- FeSi-type RuSi, W interstitial defect: DFT-r2SCAN distance from the W atom to its nearest neighbour, Ru (charge +4) 2.27 Å, distance from the W atom to its nearest neighbour, Si (charge +2) 2.30 Å